Calculated properties

## Mg3Cd5C4 [P-43m]
LDA results
remark: doubtful: the cell and its end members may not have kept one structure
energy of mixing from Mg2C and Cd2C in the Fm-3m structure: -41.13 meV/atom